Calculated properties

When Si5Ge6C in Pm (at 3 GPa) is calculated with DFT (PBEsol), the density of states within about 0.4 eV of the Fermi energy is 0.086 states/eV per atom.
When HfZrZn12In2 in I4/mmm is calculated with HSE06 hybrid DFT, the computed band-gap energy is 0.00 eV.
When FeMgIn3 in Pm-3m is calculated with PET-OMat-S (machine-learned potential) (remark: not the ground state), the incompressibility is 44 GPa.
When Pb2AlTaO6 in P4/mmm is calculated with DFT (PBEsol), the hole effective mass (harmonic mean over directions) is 0.459 m₀ and the median optical excitation energy is 5.862 eV.